Calculated properties

formula  space group  system  method  remark  result
PtAsF  -  freestanding sheet, +0.75% uniaxial strain in its plane, at right angles to a shortest lattice vector  HSE06  -  calculated smallest direct gap 3.040 eV
ordered Ga<sub>0.5</sub>Al<sub>0.5</sub>N  R-3m  -  r2SCAN  -  calculated band gap 3.03 eV
Na<sub>2</sub>TaNbO<sub>6</sub>  R3  +1% uniaxial strain along [0001], other dimensions held  PBE  doubtful  hole mass (harmonic mean over directions) 3.085 m_e
Ge2Bi4Se3Te5  R3m  -  rev-vdW-DF2  -  formation energy -0.23 eV/atom